According to r2SCAN ΔSCF on r2SCAN+rVV10 geometries, a C atom (in C3H7Cl2Si; bonded to 2 H, C and Si) of the adsorbed product of the step O-H* + Si(nPr)Cl3 → O-Si(nPr)Cl2* + HCl on α-cristobalite SiO2(101) with 4.9 single silanols per nm² (coverage 0.61 per nm²) (remark: not checked against measurements; the product may have lower forms) has a core-level C 1s binding-energy shift (relative to C bonded to 2 H, C and Si in gaseous Si(nPr)Cl3) of -0.43 eV, an initial-state part of the C 1s shift (relative to C bonded to 2 H, C and Si in gaseous Si(nPr)Cl3) of 0.12 eV and a final-state (screening) part of the C 1s shift (relative to C bonded to 2 H, C and Si in gaseous Si(nPr)Cl3) of -0.55 eV.